crystal & space group & case & method & unpaired electrons (charge +3) & unpaired electrons (charge +2) & unpaired electrons (charge +1) & unpaired electrons (charge 0) & unpaired electrons (charge -1) & local moment on the Sb atom (charge +2, in its PAW sphere) [μB] \\
\hline
ZnMgSe$_2$ & P$\bar{4}$m2 & substitutional Sb impurity at the Mg site, ordered alloy & r2SCAN+rVV10 & 0.0 & 1 & 0.0 & 1 & 0.0 & 0.10 \\